Calculated properties

r²SCAN predicts that HfZrO4 (HZO) (space group I-4m2) has a calculated band gap of 4.62 eV.
GGA-PBE gives Sr2ZrTiO6 (space group P4/mmm) (remark: doubtful: it includes the strain energy of another functional's geometry) a formation energy from the elements of -3.17 eV/atom.
GGA-PBEsol gives a substitutional B impurity at the C site (site 1 of 2) in epsilon-Fe2N-type ditungsten carbide (substituted fraction x = 1/9) a N(E) within ~0.4 eV of E_F of 0.535 states/eV per atom.
MACE-MPA-0 (machine-learned potential) gives a substitutional Te impurity at the Se site in ThOSe (thorium oxyselenide) (space group P4/nmm) (substituted fraction x = 1/8) a substitution energy of 1.09 eV.